Computed values

Formula; Symmetry; Functional; Result
Zr2HfBa3As6; C2/m; SevenNet-0 (machine-learned potential); lowest optical phonon at the zone centre (negative if imaginary) 49.77 cm⁻¹
ordered In0.6Ga0.4As0.2Sb0.8; Imm2; SevenNet-0 (machine-learned potential); volume 32 Å³ per atom